| Formula | Symmetry | System | Method | Remark | Result |
|---|---|---|---|---|---|
| monoclinic ZrO₂ | - | O–Nb complex (Oᵢ–Nb_Zr), charge 0, spin 1/2, about C1 symmetry, nucleus: Zr with 8 O at 2.05 to 2.38 Å, 2.19 Å from the atom with the most spin | HSE06 | this charge is never the stable one | e²qQ/h (⁹¹Zr) 21.8 MHz; asymmetry parameter η 0.62; spin-up minus spin-down electron count in the atom's Voronoi cell -0.015 electrons; site-projected net spin of s character (PAW sphere) -0.003 electrons; p-projected spin magnetization within the atom's PAW sphere -0.001 electrons; atomic d spin population ρd (PAW sphere) -0.011 electrons |
| HfZrO₄ | No. 7 | S-for-O substitution (S_O), polar orthorhombic phase, Hf and Zr in alternate (001) planes, charge -1, spin 1/2, on the O site with 1 Hf and 2 Zr at a mean 2.11 Å, about C1 symmetry, nucleus: Zr with 7 O at 2.01 to 2.34 Å, 3.83 Å from the atom with the most spin | HSE06 | not checked against measurements | e²qQ/h (⁹¹Zr) 31.6 MHz; asymmetry parameter η 0.59 |